{"formula": "Ra₃Sb₂S₈", "sg": "P3̄m1", "xc": "r2SCAN+rVV10", "VB1–VB2 splitting [eV]": 0.07}